{"compound": "CuZr8", "space_group": "I4/mmm", "method": "r2SCAN meta-GGA", "elastic modulus c11 [GPa]": 135, "elastic modulus c12 [GPa]": 62.4, "elastic modulus c13 [GPa]": 81.0, "elastic modulus c33 [GPa]": 102, "elastic modulus c44 [GPa]": 44.0, "elastic modulus c66 [GPa]": 4.0}
{"compound": "B6Ba7O18Sc", "space_group": "R-3", "method": "r2SCAN meta-GGA", "elastic modulus c15 [GPa]": 1.7}
{"compound": "AgBi2F8", "space_group": "C2/m", "method": "r2SCAN meta-GGA", "elastic modulus c46 [GPa]": 23.8}
{"compound": "AuNbV", "space_group": "P-1", "method": "r2SCAN meta-GGA", "elastic modulus c45 [GPa]": 24.5, "elastic modulus c46 [GPa]": 2.1, "elastic modulus c56 [GPa]": -0.8}
{"compound": "BaCaO6Sn2", "space_group": "Pmn21", "method": "r2SCAN meta-GGA", "elastic modulus c11 [GPa]": 272, "elastic modulus c12 [GPa]": 95.5, "elastic modulus c13 [GPa]": 103, "elastic modulus c22 [GPa]": 279, "elastic modulus c23 [GPa]": 96.2, "elastic modulus c33 [GPa]": 269}
{"compound": "Al3Y2Zn", "space_group": "Fmmm", "method": "r2SCAN meta-GGA", "elastic modulus c11 [GPa]": 93.6, "elastic modulus c12 [GPa]": 48.0, "elastic modulus c13 [GPa]": 48.1, "elastic modulus c22 [GPa]": 176, "elastic modulus c23 [GPa]": 34.2, "elastic modulus c33 [GPa]": 180}
{"compound": "Fe6Ga6Zr", "space_group": "Immm", "method": "r2SCAN meta-GGA", "elastic modulus c44 [GPa]": 54.9, "elastic modulus c55 [GPa]": 87.3, "elastic modulus c66 [GPa]": 63.1}
{"compound": "Ba2CuPdSb2", "space_group": "P-6m2", "method": "r²SCAN+rVV10", "elastic modulus c11 [GPa]": 105, "elastic modulus c12 [GPa]": 56.4, "elastic modulus c13 [GPa]": 27.4, "elastic modulus c33 [GPa]": 78.2, "elastic modulus c44 [GPa]": 28.6}
{"compound": "ThTaN3", "space_group": "Pm-3m", "method": "r2SCAN meta-GGA", "elastic modulus c11 [GPa]": 521, "elastic modulus c12 [GPa]": 128, "elastic modulus c44 [GPa]": 126}
{"compound": "InMgNi", "space_group": "Fddd", "method": "r2SCAN meta-GGA", "elastic modulus c44 [GPa]": 18.7, "elastic modulus c55 [GPa]": 26.2, "elastic modulus c66 [GPa]": 56.5}
{"compound": "AuGaPd2", "space_group": "P4/mmm", "method": "r2SCAN meta-GGA", "elastic modulus c11 [GPa]": 207, "elastic modulus c12 [GPa]": 136, "elastic modulus c13 [GPa]": 150, "elastic modulus c33 [GPa]": 196, "elastic modulus c44 [GPa]": 66.5, "elastic modulus c66 [GPa]": 43.6}
{"compound": "Gd2O9W2", "space_group": "P-1", "method": "r2SCAN meta-GGA", "elastic modulus c45 [GPa]": -3.1, "elastic modulus c46 [GPa]": -4.9, "elastic modulus c56 [GPa]": -0.2}
{"compound": "BaCaOSb2Sr2", "space_group": "I4mm", "method": "r²SCAN+rVV10", "elastic modulus c11 [GPa]": 86.7, "elastic modulus c12 [GPa]": 22.7, "elastic modulus c13 [GPa]": 23.2, "elastic modulus c33 [GPa]": 52.2, "elastic modulus c44 [GPa]": 21.3, "elastic modulus c66 [GPa]": 35.6}
{"compound": "CoInNbS3", "space_group": "P21/m", "method": "r2SCAN meta-GGA", "elastic modulus c11 [GPa]": 49.3, "elastic modulus c12 [GPa]": 9.8, "elastic modulus c13 [GPa]": 21.6, "elastic modulus c22 [GPa]": 117, "elastic modulus c23 [GPa]": 25.8, "elastic modulus c33 [GPa]": 97.9}
{"compound": "BrLaMoO4", "space_group": "Pc", "method": "r2SCAN meta-GGA", "elastic modulus c11 [GPa]": 134, "elastic modulus c12 [GPa]": 30.2, "elastic modulus c13 [GPa]": 47.5, "elastic modulus c22 [GPa]": 101, "elastic modulus c23 [GPa]": 63.6, "elastic modulus c33 [GPa]": 116}
{"compound": "Al2TaV", "space_group": "I4/mmm", "method": "r2SCAN meta-GGA", "remark": "elastically unstable", "elastic modulus c11 [GPa]": 190, "elastic modulus c12 [GPa]": 195, "elastic modulus c13 [GPa]": 105, "elastic modulus c33 [GPa]": 258, "elastic modulus c44 [GPa]": 124, "elastic modulus c66 [GPa]": 162}
{"compound": "BaCaSe3Zn", "space_group": "Cmcm", "method": "r²SCAN+rVV10", "elastic modulus c44 [GPa]": 0.3, "elastic modulus c55 [GPa]": 28.2, "elastic modulus c66 [GPa]": 36.1}
{"compound": "Al4Cu5", "space_group": "I4/mmm", "method": "r2SCAN meta-GGA", "elastic modulus c11 [GPa]": 200, "elastic modulus c12 [GPa]": 95.6, "elastic modulus c13 [GPa]": 102, "elastic modulus c33 [GPa]": 197, "elastic modulus c44 [GPa]": 60.9, "elastic modulus c66 [GPa]": 38.1}
{"compound": "BaF4Mg", "space_group": "Cmcm", "method": "r2SCAN meta-GGA", "elastic modulus c11 [GPa]": 132, "elastic modulus c12 [GPa]": 23.2, "elastic modulus c13 [GPa]": 60.1, "elastic modulus c22 [GPa]": 82.7, "elastic modulus c23 [GPa]": 27.5, "elastic modulus c33 [GPa]": 131}
{"compound": "Mn2Al3", "space_group": "P4132", "method": "r2SCAN meta-GGA", "elastic modulus c11 [GPa]": 151, "elastic modulus c12 [GPa]": 50.6, "elastic modulus c44 [GPa]": 70.4}
{"compound": "Sc2ZrAlN", "space_group": "P4/mmm", "method": "r2SCAN meta-GGA", "elastic modulus c11 [GPa]": 249, "elastic modulus c12 [GPa]": 56.1, "elastic modulus c13 [GPa]": 67.5, "elastic modulus c33 [GPa]": 279, "elastic modulus c44 [GPa]": 86.1, "elastic modulus c66 [GPa]": 92.9}
{"compound": "Al4Ni15Pt", "space_group": "P4/mmm", "method": "r2SCAN meta-GGA", "elastic modulus c11 [GPa]": 281, "elastic modulus c12 [GPa]": 166, "elastic modulus c13 [GPa]": 167, "elastic modulus c33 [GPa]": 281, "elastic modulus c44 [GPa]": 140, "elastic modulus c66 [GPa]": 146}
{"compound": "AgF5Pt", "space_group": "C2/c", "method": "r2SCAN meta-GGA", "elastic modulus c11 [GPa]": 66.9, "elastic modulus c12 [GPa]": 21.3, "elastic modulus c13 [GPa]": 46.3, "elastic modulus c22 [GPa]": 40.7, "elastic modulus c23 [GPa]": 23.9, "elastic modulus c33 [GPa]": 75.8}
{"compound": "Au6MgY5", "space_group": "Immm", "method": "r2SCAN meta-GGA", "elastic modulus c44 [GPa]": 30.2, "elastic modulus c55 [GPa]": 29.3, "elastic modulus c66 [GPa]": 26.8}